DFT results

- Ca₃Cu₂Mn₂Sb₄ in P-3m1, trigonal, Sbᵢ (q = 0) defect, supercell of 33 atoms: PBEsol density of states N(E) averaged over approximately EF ± 0.4 eV 0.383 states/eV per atom, spin polarization ratio near the Fermi energy 8.38 %, net μ_spin per cell 1.466 μB, max. atomic spin moment ms 3.399 μB
- Hf₅TaC₂ in P3m1, trigonal: PBEsol density of states N(E) averaged over approximately EF ± 0.4 eV 0.766 states/eV per atom